First-principles data

Crystal  Space group  System  Functional  Remark  Speed of sound (shear waves, polycrystal) [km/s]  Θ_D (elastic) [K]
orthorhombic BaAuSn  Pnma, No. 62  -  DFT (PBEsol)  -  1.561  172.1
monoclinic Cd3SbCl3  Pm, No. 6  -  DFT (PBEsol)  -  1.148  119.2
Hf2NbVN4  P-1  P-1 order with 80% unlike pairs  PET-MAD-S 1.6 (machine-learned potential)  -  3.541  530.0
orthorhombic YIn3AlN5  Imm2, No. 44  constrained to the ScIn3AlN5 lattice  HSE06 hybrid DFT  -  2.739  380.9
tetragonal Cr7Pb  I4/mmm, No. 139  constrained to the Cr7Ga lattice  r2SCAN meta-GGA  doubtful  3.471  481.8
tetragonal Sc2Ag2Cu2InSn  P-4m2, No. 115  -  DFT (PBEsol)  doubtful  2.093  270.8
tetragonal SrMnZnSb  P4/nmm, No. 129  -  DFT (PBEsol)  not the ground state  1.432  168.0
Ag2CdSiTe4  Aem2  -  PET-OMat-S (machine-learned potential)  -  1.463  153.0
BaRhBiO6  P-31c  -  MACE-MPA-0 (machine-learned potential)  -  1.850  240.3
orthorhombic Ga2STe2  Imm2, No. 44  -  DFT (PBEsol)  -  1.893  205.7
tetragonal W2FePt9  P4/mmm, No. 123  -  DFT (PBEsol)  -  2.254  306.3
orthorhombic HgMg2Te3  Imm2, No. 44  -  SG4  -  1.501  155.8
orthorhombic YAg  Cmcm, No. 63  -  HSE06 hybrid DFT  -  1.514  174.2
K2PbHfSe4  P2/m  -  DFT (PBEsol)  -  2.004  217.9
monoclinic ScAu6Zn  C2/m, No. 12  C2/m-type ordering  MACE-MPA-0 (machine-learned potential)  -  1.081  140.0
orthorhombic ZrRhPdAg  Pmmm, No. 47  constrained to the ZrRhPdCu lattice  DFT (PBEsol)  -  3.104  421.6